Compound; System; Theory; Remark; ⁶⁷Zn NMR quadrupolar coupling parameter C_Q [MHz]
gallium zinc oxide (amorphous, 1 Ga per 5 Zn); "Zn atom (bonded to 4 O; 3.38 Å from the defect) at interstitial H (charge +1; as a hydroxyl; nearest metals Zn at 2.4 Å, Zn at 2.5 Å, Zn at 2.6 Å, Zn at 2.8 Å and Zn at 2.8 Å)"; HSE06 on r²SCAN geometries; "such values missed their lab check; a learned potential made the glass"; 30.7